GGA-PBEsol run on Au₃Br₆CsRb₂ in C2/m, #12 (remark: doubtful) finished: directionally averaged hole effective mass (harmonic mean) = 1.562 m_e
WC run on CsRbTeZn in F4̄3m, #216 finished: directionally averaged hole effective mass (harmonic mean) = 0.777 m_e, C13 = 19.44 GPa, C33 = 23.59 GPa
r²SCAN run on ordered Ga₂Te₁.₅S₀.₅Se in Cm, #8 finished: directionally averaged hole effective mass (harmonic mean) = 0.291 m_e, max. Γ phonon freq. (computed cell) = 341.2 1/cm
TASK run on CdK₂P₂Rb₂ in R3̄m, #166 finished: directionally averaged hole effective mass (harmonic mean) = 2.865 m_e
r²SCAN run on Ca2TlIO6 in R3 (remark: doubtful) finished: directionally averaged hole effective mass (harmonic mean) = 4.752 m_e
DFT-LDA run on Br₂Xe in I4/mmm, #139 (remark: doubtful) finished: directionally averaged hole effective mass (harmonic mean) = 2.129 m_e
AM05 run on ordered Mg₀.₅Hg₀.₅O in C2/c, #15 finished: directionally averaged hole effective mass (harmonic mean) = 1.127 m_e, modulus of rigidity (Hill average) = 34.73 GPa, Hill-averaged Young's modulus = 92.53 GPa, Poisson's ratio (Hill) = 0.332, isotropic aggregate VP = 4.104 km/s, shear sound speed (polycrystalline) = 2.058 km/s
AM05+U run on ZnSnO3 in Amm2 (remark: doubtful) finished: directionally averaged hole effective mass (harmonic mean) = 1.447 m_e
SCAN+rVV10 run on ordered MgSiAs₀.₅P₁.₅ in C2, #5 finished: directionally averaged hole effective mass (harmonic mean) = 0.343 m_e
r2SCAN+D3(BJ) run on ordered LiCaP₀.₅As₀.₅ in P6̄m2, #187 finished: directionally averaged hole effective mass (harmonic mean) = 0.281 m_e
GGA-PBEsol run on ordered NaLiZnSe₀.₅S₁.₅ in Cm, #8 (remark: doubtful) finished: directionally averaged hole effective mass (harmonic mean) = 0.675 m_e
GGA-PBEsol run on ordered CdS₀.₂Se₀.₈ in I4̄, #82 finished: directionally averaged hole effective mass (harmonic mean) = 0.159 m_e, modulus of rigidity (Hill average) = 15.85 GPa, Hill-averaged Young's modulus = 43.31 GPa, C11 = 70.92 GPa, C12 = 42.71 GPa
r²SCAN run on SnZn3SSe3 in Pmm2 finished: directionally averaged hole effective mass (harmonic mean) = 0.793 m_e
r²SCAN run on ordered GeS₀.₃₇₅Se₀.₁₂₅Te₀.₅ in R3̄m, #166 (remark: doubtful: the gap is so narrow that the bands may be inverted) finished: directionally averaged hole effective mass (harmonic mean) = 0.025 m_e
DFT-LDA run on AgHSe in Aem2 finished: directionally averaged hole effective mass (harmonic mean) = 0.345 m_e, modulus of rigidity (Hill average) = 5.68 GPa, Hill-averaged Young's modulus = 15.64 GPa, Poisson's ratio (Hill) = 0.377
r2SCAN+D3(BJ)-ATM run on Ba₂C₂Te in C2/m, #12 finished: directionally averaged hole effective mass (harmonic mean) = 0.741 m_e
GGA-PBEsol run on Mg₇Se₂Te₅ in R3m, #160 finished: directionally averaged hole effective mass (harmonic mean) = 0.535 m_e
optB86b-vdW run on AlBiTe₃ in P2₁/m, #11 finished: directionally averaged hole effective mass (harmonic mean) = 0.285 m_e
revTPSS run on CdPb₅Se₃Te₃ in P3m1, #156 finished: directionally averaged hole effective mass (harmonic mean) = 0.231 m_e
DFT-LDA run on Ba₂PbSrTe₄ in P2/m, #10 finished: directionally averaged hole effective mass (harmonic mean) = 0.554 m_e
r²SCAN run on CdHg3Zn4Te8 in P3m1 finished: directionally averaged hole effective mass (harmonic mean) = 0.149 m_e
GGA-PBEsol run on MgHgS2 in Pmn21 finished: directionally averaged hole effective mass (harmonic mean) = 0.854 m_e, modulus of rigidity (Hill average) = 18.28 GPa, Hill-averaged Young's modulus = 49.54 GPa, Poisson's ratio (Hill) = 0.355, isotropic aggregate VP = 3.857 km/s
DFT-LDA run on NaAgAl2S2Te2 in C2 (remark: doubtful) finished: directionally averaged hole effective mass (harmonic mean) = 0.402 m_e
DFT-LDA run on Cl₂I₂MgRb₂ in I4/mmm, #139 finished: directionally averaged hole effective mass (harmonic mean) = 0.997 m_e
optB88-vdW run on As₂CdK₄ in R3̄m, #166, P = 2 GPa finished: directionally averaged hole effective mass (harmonic mean) = 1.974 m_e
TASK run on Au₂F₈Mg in C2/m, #12 (remark: doubtful) finished: directionally averaged hole effective mass (harmonic mean) = 4.930 m_e
r²SCAN run on Au₃NbTe₄ in P4̄3m, #215 finished: directionally averaged hole effective mass (harmonic mean) = 0.305 m_e
r²SCAN run on BrI₂K₂Li in Immm, #71 finished: directionally averaged hole effective mass (harmonic mean) = 1.355 m_e
r²SCAN run on CdPb₆Te₇ in I4/mmm, #139 finished: directionally averaged hole effective mass (harmonic mean) = 0.225 m_e
r²SCAN run on C₃Lu₄ in I4̄3d, #220 finished: directionally averaged hole effective mass (harmonic mean) = 0.185 m_e
DFT-LDA run on CuLaMgP₂ in P3m1, #156 finished: directionally averaged hole effective mass (harmonic mean) = 0.380 m_e, modulus of rigidity (Hill average) = 46.73 GPa, Hill-averaged Young's modulus = 119.2 GPa, C11 = 159.6 GPa, C12 = 49.58 GPa
HISS run on F₆Ga₂MoNa in Fm3̄m, #225 (remark: doubtful) finished: directionally averaged hole effective mass (harmonic mean) = 7.096 m_e